Computed values

With r2SCAN meta-GGA, we obtain for reedmergnerite (NaSi3BO8) a high-frequency dielectric constant ε∞ of 2.46, a lattice contribution to the static dielectric constant of 3.29, an index of refraction (n) of 1.57, a birefringence magnitude of 0.014, a sub-gap reflectivity R of 0.049 and an electronic polarizability volume of 11.5 Å³ per formula unit. When NaSi3BO8 (P-1) is measured, the refractive index is 1.565 (reedmergnerite, single crystal, at 589 nm, middle principal value).
With HSE06+SOC, we obtain for electrons in Li2O2 (C2/m) a S at carrier concentration 1e+18 cm⁻³ and T = 300 K of -575 μV/K, a S at carrier concentration 1e+19 cm⁻³ and T = 300 K of -378 μV/K, a S at carrier concentration 1e+20 cm⁻³ and T = 300 K of -188 μV/K and a S at carrier concentration 1e+21 cm⁻³ and T = 300 K of -50 μV/K.